{"compound": "Sr5Mo2N7", "space_group": "P-1", "method": "r²SCAN", "11 component of the elastic stiffness tensor in Voigt notation [GPa]": 135, "12 component of the elastic stiffness tensor in Voigt notation [GPa]": 46.7, "13 component of the elastic stiffness tensor in Voigt notation [GPa]": 50.7, "22 component of the elastic stiffness tensor in Voigt notation [GPa]": 128, "23 component of the elastic stiffness tensor in Voigt notation [GPa]": 47.6, "33 component of the elastic stiffness tensor in Voigt notation [GPa]": 127}